DFT results

the gas-phase dissociative ionization e⁻ + NbF5(OH2) → NbF4(OH2) + F⁺ + 2 e⁻ was studied in r2SCAN-D4//ωB97X-D3(BJ) (remark: not checked against measurements), where its thermochemical threshold at 0 K equals 23.15 eV. Within transition-state theory on r2SCAN+rVV10, the reaction O-H* + MoF6 → O-MoF5* + HF on a-Si2N2O surface with 1.7 NH2 nm⁻², 3.4 OH nm⁻² and 3.4 NH nm⁻² (1.18 nm² cell, gas at 10 Pa) (remark: this method missed its lab check on sticking probabilities; includes a surface proton's move; its edge-sharing tetrahedra may be unusually reactive; one patch of a glass that a learned potential made; the slab has a lower form) is found to have an Arrhenius activation energy of the reaction from the adsorbed state at 250 °C of 0.66 eV, a log₁₀ of the Arrhenius prefactor for the surface reaction starting from the adsorbed state, in s⁻¹, at 250 °C of 13.1 and a log10 of the forward rate constant from the adsorbed state (s⁻¹) at 250 °C of 6.7. Within LC-ωPBE-D3(BJ)/SMD//B3LYP-D4 with no outer waters, the aqueous conversion of [Sn(C6H5N3)(H2O)3]²⁺ (distorted seesaw, singlet, ligand bound by 1 ring N, protonated at ring N) to [Sn(C6H5N3)(H2O)2]²⁺ (trigonal pyramidal, singlet, ligand bound by 1 ring N, protonated at ring N) (balanced by liquid water; ligand, in any protonation state: benzotriazole) (remark: not checked against measurements) is found to have a standard Gibbs free energy change at 25 °C of 9.6 kJ/mol. Within ωB97X-D3(BJ), gaseous GaH3(NCMe)⁻ (doublet, anion of: (acetonitrile)trihydridogallium) is found to have a zero-point energy of 1.760 eV. an adlayer of AlCl on Ni(111) (0.85 nm² cell) was studied in rev-vdW-DF2 (remark: not checked against measurements), where its integral adsorption energy per adsorbate at 1.2 nm⁻² (negative if bound) equals -2.95 eV, its integral adsorption energy per adsorbate at 3.5 nm⁻² (negative if bound) equals -3.04 eV, its integral adsorption energy per adsorbate at 4.7 nm⁻² (negative if bound) equals -3.05 eV, its integral adsorption energy per adsorbate at 5.9 nm⁻² (negative if bound) equals -3.06 eV, its integral adsorption energy per adsorbate at 7.1 nm⁻² (negative if bound) equals -3.08 eV and its integral adsorption energy per adsorbate at 8.3 nm⁻² (negative if bound) equals -3.03 eV. a single Ni adatom on freestanding graphene with a divacancy passivated by 4 H atoms, one per edge atom was studied in RPBE on r2SCAN+rVV10 geometries (remark: not checked against measurements; a trap on the path costs more to leave; leaving the opening costs more), where its penetration barrier through the sheet from the landing site equals 0.34 eV. gaseous CF3CH2 (name: 2,2,2-trifluoroethyl radical) was studied in binary-encounter-Bethe (BEB) theory on Hartree-Fock orbitals with an ωB97M-V threshold (remark: not checked against measurements), where its electron kinetic energy at the ionisation cross-section peak (E_peak) equals 111 eV. Within LAK on r2SCAN geometries, an O atom (bonded to 1 Ga and 2 Zn; 1.65 Å from the defect) at interstitial H (charge +1; as a hydroxyl; nearest metals Zn at 2.4 Å, Zn at 2.4 Å, In at 2.6 Å, Zn at 2.8 Å and Zn at 2.9 Å) in amorphous In-Ga-Zn oxide (In:Ga:Zn = 3:1:1) (remark: such values missed their lab check; a learned potential made the glass) is found to have an oxygen-17 quadrupolar coupling C_Q of -3.53 MHz. a free-standing (010) film of 6 cation layers cut from polar orthorhombic (Pca21) HfO2 (polar axis c, 2×1 cell, bare) was studied in HSE06 on r2SCAN+rVV10 geometries (remark: not checked against measurements), where its surface energy per unit area (mean of both faces) equals 1.71 J m-2, its relative energy ΔE referenced to monoclinic P21/c bulk equals 540.7 meV per cation, its E(parent bulk) − E(monoclinic P21/c bulk) equals 72.4 meV per cation and its size of the vacuum-level shift from one face to the other equals 0.03 eV. a parallel bilayer of WS2 on MoS2 in AbA CaC stacking (sites lettered from the bottom, anions in capitals, strained to a common lattice, doped by two symmetric gates, carriers at 300 K, atoms held fixed) was studied in rev-vdW-DF2 with spin-orbit coupling (remark: not checked against measurements), where its relative electronic free energy at a hole concentration of 3×10¹³ cm⁻² (AbA BcB stacking as reference) equals -0.85 meV per unit cell, its relative electronic free energy at a hole concentration of 1×10¹³ cm⁻² (AbA BcB stacking as reference) equals -1.01 meV per unit cell, its relative electronic free energy at a hole concentration of 0.3×10¹³ cm⁻² (AbA BcB stacking as reference) equals -1.07 meV per unit cell, its electronic free energy relative to AbA BcB stacking with no carriers equals -1.09 meV per unit cell, its electronic free energy Fel referenced to AbA BcB stacking at a sheet electron density of 0.3×10¹³ cm⁻² equals -0.98 meV per unit cell and its electronic free energy Fel referenced to AbA BcB stacking at a sheet electron density of 1×10¹³ cm⁻² equals -0.79 meV per unit cell. Within rev-vdW-DF2, an adlayer of dmap on Ni/Si-terminated NiSi(111) (1.54 nm² cell, dmap: 1-dimethylamino-2-propoxide) (remark: the surface itself rearranges; a forced packing, past saturation) is found to have a WF at 5.2 per nm² of 2.55 eV and a layer-averaged Bader charge of the adsorbates at a surface density of 5.2 nm⁻² of -0.83 e. the gas-phase reaction CoCp(CO)(NH3) → CoCp(CO) + NH3 was studied in ωB97M(2)//PBE0-D3(BJ) (remark: this method missed its lab check; a ground state's spin is unsure), where its bond dissociation enthalpy, ΔH_298 equals 49.6 kJ/mol.